CaRh6As4 in P-6m2, Si substituting for As (9-fold site), 1 in 12 by r²SCAN → average DOS within approximately ±0.4 eV of the Fermi level 0.441 states/eV per atom
MoWSSe$_{3}$ in P2/m, 2D slab, 1 layer by rVV10 → harmonic average of the effective mass of holes over crystal directions 0.560 m_0
In$_{3}$Zr$_{5}$ in Fmmm, (110) facet, 10.2 Å film by GGA-PBEsol → workfunction 4.2 eV
vanadium disilicide in P3$_{2}$12, bismuth substituting for vanadium, 1 in 9 by GGA-PBEsol → substitution energy E$_{sub}$ 7.0 eV